{"compound": "orthorhombic MoCrW", "space_group": "Fmm2", "method": "RPA@r²SCAN", "mixing energy relative to WCr2 and WMo2 in the I4/mmm structure [meV per atom]": 41.37}
{"compound": "orthorhombic MoCr3W2", "space_group": "Amm2", "method": "rev-vdW-DF2", "remark": "doubtful: it includes the strain energy of another functional's geometry", "mixing energy relative to WCr2 and WMo2 in the I4/mmm structure [meV per atom]": 35.94}
{"compound": "orthorhombic Mo3CrW2", "space_group": "Amm2", "method": "revTPSS", "remark": "doubtful: it includes the strain energy of another functional's geometry", "mixing energy relative to WCr2 and WMo2 in the I4/mmm structure [meV per atom]": 40.24}